Calculated properties

crystal; space group; method; width of hyperbolic range [eV]; mean interband ε2 from 800 to 2500 nm
Na4CdTl3; P-4m2; DFT (r2SCAN); 0.00; 27
BaSc4S6; Cmcm; DFT (r2SCAN); 0.35; 7.4
Sc3Pd2Al3; P-62m; DFT (r2SCAN); 0.00; 44
Ag8In4Ga; Pmm2; DFT (r2SCAN); 0.00; 64
TaNb3Ni2; Fmm2; DFT (r2SCAN); 0.00; 59
CaAuZn; Pnma; DFT (r2SCAN); 0.00; 30
Th2Ge; I4/mcm; DFT (r2SCAN); 0.00; 50
Y3Mg3RhAl2; P-62m; DFT (r2SCAN); 0.00; 34
Y4Te7; P-42m; r2SCAN+rVV10; 1.00; 1.9
low-temperature phase MnBi; P63/mmc; DFT (r2SCAN); 0.00; 24
aluminium; I4/mmm; DFT (r2SCAN); 0.00; 38
Ti3PdN; Cmcm; DFT (r2SCAN); 0.00; 41
Ba2Mg6Au3; P-62m; DFT (r2SCAN); 0.00; 45
ScCu4Si2; P4_2/mnm; DFT (r2SCAN); 0.00; 46
CaRuIrGa2; P4/nmm; DFT (r2SCAN); 0.00; 43
Zr3IrCu2Al3; P-62m; DFT (r2SCAN); 0.00; 30
Mg3Ir2PdIn3; P-62m; DFT (r2SCAN); 0.00; 40
Sc2MgAl5; Amm2; DFT (r2SCAN); 0.00; 37
Ba2AgAu4Zn3; P-4m2; DFT (r2SCAN); 0.00; 31
Ca2TiPt3Si4; P-4m2; DFT (r2SCAN); 0.00; 30
SrPtGa4; Cmcm; DFT (r2SCAN); 0.00; 51
Mg2Rh3Ge2; R3m; DFT (r2SCAN); 0.00; 24
MgPd2CuGa2; P-3m1; DFT (r2SCAN); 0.00; 14
CaNi4B4; P4_2/n; DFT (r2SCAN); 0.00; 32